Simulation summary

Within DFT-r2SCAN, interstitial K diffusion in β-Ga2O3 (q = +1) (remark: this method missed its lab check) is found to have a diffusion barrier along [0 1 0] of 0.39 eV.